We ran r2SCAN meta-GGA on trigonal RbCdIrCl6 [#149] and found that its calculated E_g is 2.62 eV.
When tetragonal CaIn2Ir4Ge4(100) [#121] (slab thickness = 10.3 Å) is calculated with r2SCAN meta-GGA, the calculated E_g is 0.00 eV.
When tetragonal Y5ScAl4(110) [#123] (slab thickness = 7.5 Å) is calculated with r²SCAN+SOC, the calculated E_g is 0.00 eV.
When hexagonal ScAuSn(10-10) [#186] (slab thickness = 15.7 Å) is calculated with GGA-PBEsol, the calculated E_g is 0.00 eV.
When the (110) surface of Hf2Nb2Zn [I4/mmm] (4.7 Å film) is calculated with r2SCAN meta-GGA, the calculated E_g is 0.00 eV.
We ran HSEsol+SOC on monoclinic LuTaO4(110) [#12] (slab thickness = 11.3 Å) and found that its calculated E_g is 5.65 eV.
When orthorhombic CoNiSi [#62] is calculated with HISS, the calculated E_g is 0.00 eV.
When a slab model of the (001) surface of Ti2Rh3 (approximately 8 Å thick, with Ir on the outermost Rh sites) is calculated with HSE06 hybrid DFT, the calculated E_g is 0.00 eV.
When tetragonal Au8Al(101) [#139] (slab thickness = 14.4 Å) is calculated with HSEsol, the calculated E_g is 0.00 eV.
We ran r2SCAN meta-GGA on InGaAl2S4Se2 [Cm] and found that its calculated E_g is 1.87 eV.
When Sc2ZrAlSi [P4/mmm] is calculated with HSE06 hybrid DFT, the calculated E_g is 0.00 eV.
We ran GGA-PBEsol on tetragonal Hf5Fe4Pd(101) [#123] (slab thickness = 6.0 Å) and found that its calculated E_g is 0.00 eV.
We ran HSE06 hybrid DFT on the (0001) surface of EuHg3 [P63/mmc] (5.0 Å film) (remark: not the ground state) and found that its calculated E_g is 0.00 eV.
We ran HSE06 hybrid DFT on tetragonal Ca5Pd4Ag(101) [#123] (slab thickness = 3.4 Å) and found that its calculated E_g is 0.00 eV.
We ran evGW0@r²SCAN on orthorhombic NaHS [#26] and found that its calculated E_g is 6.00 eV.
We ran HSE06 hybrid DFT on orthorhombic In2BiTe(001) [#63] (slab thickness = 12.4 Å) and found that its calculated E_g is 0.27 eV.
We ran HSE06 hybrid DFT on B19 TiAu(100) [#51] (slab thickness = 9.2 Å) and found that its calculated E_g is 0.00 eV.
When a (10-10) film of HfNbCSn (about 8 Å thick, with Pb for the outermost Sn) is calculated with HSE06 hybrid DFT, the calculated E_g is 0.00 eV.
When monoclinic MgAl2SeS3 [#8] is calculated with evGW0@r²SCAN, the calculated E_g is 4.49 eV.
We ran HSE03 on hexagonal CrRh3(11-20) [#187] (slab thickness = 4.0 Å) and found that its calculated E_g is 0.00 eV.
We ran MGGAC on a 2D slab of monoclinic Ta2CrSe6 [#12] (2 layers thick) and found that its calculated E_g is 0.00 eV.
When a slab model of the (001) surface of Sr5Sn2 (approximately 8 Å thick, with In on the outermost Sn sites) is calculated with HSE06 hybrid DFT, the calculated E_g is 0.00 eV.
We ran HSE12s on monoclinic MgAgInSe3 [#8] and found that its calculated E_g is 1.32 eV.
We ran HSE06 hybrid DFT on rhombohedral Ir4As4Te3Se [#146] and found that its calculated E_g is 1.58 eV.